Simulation summary

HSE gives Mg2Cd2SeTe3 (space group Pmm2) a calculated widest gap near the Fermi level of 2.080 eV and a calculated gap between filled and empty levels of 2.080 eV.
Experimentally, undoped CdAs2 (I4122) has a band gap of 1.0 eV (298 K). HSE gives Cu_As in CdAs2 (cadmium diarsenide) (space group I4_122) (1 in 16) a calculated widest gap near the Fermi level of 0.944 eV and a calculated gap between filled and empty levels of 0.944 eV.
HSE gives a neutral Ti-on-Hf antisite in HfTi2SiO8 (space group Cmm2) (48-atom cell) a calculated widest gap near the Fermi level of 3.323 eV and a calculated gap between filled and empty levels of 3.323 eV.
HSE gives neutral Sn_Si (site 5 of 5) in SnSi11 (space group C222) (24-atom cell) a calculated widest gap near the Fermi level of 0.818 eV and a calculated gap between filled and empty levels of 0.818 eV.